First-principles data

amorphous In-Ga-Zn-O (In:Ga:Zn = 5:1:6), H atom (neighbours Zn at 1.73 Å (which has 3 O), Zn at 1.74 Å (3 O), Zn at 1.95 Å (3 O); nearest O at 2.74 and 2.81 Å) at an O vacancy holding two H (charge 0; as two H on metals; the missing O was bonded to 4 Zn; nearest metals Zn at 1.9 Å, Zn at 1.9 Å, Zn at 1.9 Å, Zn at 2.2 Å and Ga at 3.5 Å) / LAK on r²SCAN geometries (remark: such values missed their lab check, which had only other elements; a learned potential made the glass) / quadrupole coupling C_Q of ²H: -0.043 MHz / field-gradient asymmetry η: 0.65
amorphous In-Ga oxide (In:Ga = 1:2), H atom (of a hydroxyl; nearest O at 1.002 and 1.64 Å; its O has Ga at 1.90 Å (which has 4 O), Ga at 1.95 Å (5 O)) at interstitial H (charge +1; as a hydroxyl; nearest metals Ga at 2.2 Å, Ga at 2.4 Å, Ga at 2.5 Å, In at 2.9 Å and Ga at 3.3 Å) / LAK on r²SCAN geometries (remark: such values missed their lab check, which had only other elements; a learned potential made the glass) / quadrupole coupling C_Q of ²H: 0.182 MHz / field-gradient asymmetry η: 0.01
amorphous In-Ga-Zn-O (In:Ga:Zn = 2:1:2), H atom (neighbours Zn at 1.70 Å (which has 3 O), Zn at 1.75 Å (3 O); nearest O at 2.68 and 3.06 Å) at an O vacancy holding one H (charge +1; as H on metal; the missing O was bonded to 1 In and 3 Zn; nearest metals Zn at 1.9 Å, Zn at 2.3 Å, Zn at 2.5 Å, In at 2.8 Å and Zn at 3.8 Å) / HSE06 on r²SCAN geometries (remark: such values missed their lab check, which had only other elements; a learned potential made the glass) / quadrupole coupling C_Q of ²H: -0.038 MHz / field-gradient asymmetry η: 0.48
amorphous In-Zn mixed oxide with a molar In-to-Zn ratio of 1:1, H atom (neighbours In at 1.91 Å (which has 5 O), In at 1.99 Å (5 O); nearest O at 2.70 and 2.75 Å) at an O vacancy holding two H (charge +2; as one H on metal and a hydroxyl; the missing O was bonded to 3 In; nearest metals In at 1.9 Å, In at 2.3 Å, In at 2.7 Å, Zn at 3.3 Å and Zn at 3.4 Å) / HSE06 on r²SCAN geometries (remark: such values missed their lab check, which had only other elements; a learned potential made the glass; includes a lasting rearrangement of the glass) / quadrupole coupling C_Q of ²H: 0.061 MHz / field-gradient asymmetry η: 0.05